Calculated properties

PtAg3Zn4, (110) film, ~8 Å thick, outermost Ag replaced by In / DFT (PBEsol) / average DOS within approximately ±0.2 eV of the Fermi level: 0.355 states/eV per atom
GdVO4 (space group I41/amd), Cl substituting for O, 1 in 24 / DFT (PBEsol) / calculated largest Eg near the Fermi energy: 2.677 eV / calculated energy gap between occupied and unoccupied states: 0.117 eV